Computed values

At the PBEsol at r2SCAN's lattice level, interstitial H next to interstitial O in α-Al2O3 (space group R-3c) (charge -1, C1 symmetry, local vibrational mode: the 2nd highest of 5, a bend or wag of H across its bond to O) shows a harmonic wavenumber (80-site cell, one k-point) of 1269 cm-1.

At the HSE06 at r2SCAN's lattice level, the complex formed by a substitutional vanadium impurity at the silicon site and interstitial hydrogen in 4H-SiC (4H polytype, charge +1, C1 but nearly Cs symmetry, local vibrational mode: the 2nd highest of 2) (remark: may lie within the host's longitudinal optical band) shows a harmonic wavenumber of 971 cm-1.

According to r2SCAN+rVV10, the band of the scissor of PH2 bonded to Si (one mode per cell) at the reacting site after the step PH3(g) → PH2* + H* (at two bonded surface atoms (bare Si and bare Si)) on otherwise H-covered Si(110) (1.3 nm² cell) (remark: the product may have lower forms) has a harmonic wavenumber of 1073 cm-1 and a harmonic wavenumber with D in place of H of 770 cm-1.

At the RPBE at r2SCAN's lattice level, the lithium-lithium pair (Li_{Ga}–Li_{i}) in GaN (charge -1, Cs symmetry, local vibrational mode: the 2nd highest of 9 found about its light atoms, mainly a stretch of N-Li) (remark: further local modes may be missing; may lie within the host's longitudinal optical band) shows a harmonic wavenumber of 761 cm-1.

At the rev-vdW-DF2 level, the band of the symmetric N-C stretch of CH3 bonded to N (mixed with the rock of CH3 bonded to N; one mode per cell) at the reacting site after the step N-H* + SiMe2(NMe2)2 → N-SiMe2(NMe2)* + HNMe2 on β-Si3N4(0001) with 6.0 NH2 and 6.0 NH per nm² (1.5 nm² cell) (remark: such values missed their lab check in r2SCAN+rVV10; the product may have lower forms) shows a harmonic wavenumber of 963 cm-1.

At the PBEsol at r2SCAN's lattice level, the carbon-lithium pair (C_{Si}–Li_{i}) in α-quartz SiO2 (space group P3_221, No. 154) (charge +1, C2 symmetry, local vibrational mode: the 3rd highest of 3, in a phonon gap) (remark: its lab check passed, but had no case like this) shows a harmonic wavenumber of 932 cm-1.

At the ωB97X-D3(BJ) level, gaseous WF2⁺ (quartet, cation of: tungsten difluoride) shows a harmonic wavenumber (mode 1 of 3 in ascending order) of 111 cm-1, a harmonic wavenumber (mode 2 of 3 in ascending order) of 797 cm-1 and a harmonic wavenumber (mode 3 of 3 in ascending order) of 800 cm-1.

According to r2SCAN, interstitial carbon in zinc-blende SiGe (space group F-43m, No. 216) (an ordered alloy, charge 0, C2v symmetry, local vibrational mode: the 2nd highest of 3, mainly a stretch of Ge-C) has a harmonic wavenumber of 788 cm-1, a harmonic wavenumber (64-site cell, one k-point) of 772 cm-1 and a harmonic wavenumber (¹³C in place of ¹²C at the defect's C) of 761 cm-1.

According to r2SCAN+rVV10, the band of the O-H stretch of OH bonded to two Hf (one mode per cell) at the reacting site after the step O-H* + HfBr4 → O-HfBr3* + HBr on hydroxylated (-111)-oriented monoclinic HfO2 surface with 2.3 × 10¹⁴ terminal and 2.3 × 10¹⁴ bridging OH per cm² (in-plane cell area of 1.3 nm²) (remark: such values missed their lab check in r2SCAN+rVV10; the product may have lower forms) has a harmonic wavenumber of 3784 cm-1, an anharmonic wavenumber (Morse estimate) of 3594 cm-1 and a harmonic wavenumber with D in place of H of 2754 cm-1.

According to HSE06, oxygen at a substitutional site in Ge (at the measured lattice, charge -2, Cs symmetry, local vibrational mode: the 2nd highest of 2) has a harmonic wavenumber (64-site cell, one k-point) of 310 cm-1.

At the PBEsol level, the oxygen-tantalum pair (O_{S}–Ta_{Mo}) in molybdenite (MoS2) (space group P6_3/mmc, No. 194) (2H polytype, at the measured lattice, charge -1, Cs symmetry, local vibrational mode: the 3rd highest of 3) (remark: may lie within the host's longitudinal optical band) shows a harmonic wavenumber of 481 cm-1.

According to PBEsol at r2SCAN's lattice, the vacancy-hydrogen pair (Vac_{Ti}–H_{i}) in anatase TiO2 (charge -3, C1 symmetry, local vibrational mode: the 2nd highest of 2, a bend or wag of H across its bond to O) has a harmonic wavenumber of 1023 cm-1.

According to r2SCAN+rVV10, the band of the O-H stretch of OH bonded to Hf and Zr (one mode per cell) at the reacting site after the step O-H* + HfCl4 → O-HfCl3* + HCl on hydroxylated monoclinic ZrO2(-111), with 4.5 bridging OH per nm² (1.3 nm² cell) (remark: such values missed their lab check in r2SCAN+rVV10; the product may have lower forms) has a harmonic wavenumber of 3797 cm-1, an anharmonic wavenumber (Morse estimate) of 3608 cm-1 and a harmonic wavenumber with D in place of H of 2763 cm-1.

At the ωB97X-D3(BJ) level, gaseous PF3 (name: phosphorus trifluoride) shows a harmonic wavenumber (mode 1 of 6 in ascending order) of 342 cm-1, a harmonic wavenumber (mode 2 of 6 in ascending order) of 344 cm-1, a harmonic wavenumber (mode 3 of 6 in ascending order) of 482 cm-1, a harmonic wavenumber (mode 4 of 6 in ascending order) of 866 cm-1, a harmonic wavenumber (mode 5 of 6 in ascending order) of 866 cm-1 and a harmonic wavenumber (mode 6 of 6 in ascending order) of 902 cm-1.

At the ωB97X-D3(BJ) level, gaseous Ga(NCO)⁺ (doublet, cation of: (isocyanato)gallium) shows a harmonic wavenumber (mode 1 of 6 in ascending order) of 135 cm-1, a harmonic wavenumber (mode 2 of 6 in ascending order) of 482 cm-1, a harmonic wavenumber (mode 3 of 6 in ascending order) of 616 cm-1, a harmonic wavenumber (mode 4 of 6 in ascending order) of 653 cm-1, a harmonic wavenumber (mode 5 of 6 in ascending order) of 1385 cm-1 and a harmonic wavenumber (mode 6 of 6 in ascending order) of 2320 cm-1.

According to ωB97X-D3(BJ), gaseous ReI2 (name: rhenium diiodide) has a harmonic wavenumber (mode 1 of 4 in ascending order) of 28 cm-1, a harmonic wavenumber (mode 2 of 4 in ascending order) of 28 cm-1, a harmonic wavenumber (mode 3 of 4 in ascending order) of 177 cm-1 and a harmonic wavenumber (mode 4 of 4 in ascending order) of 250 cm-1.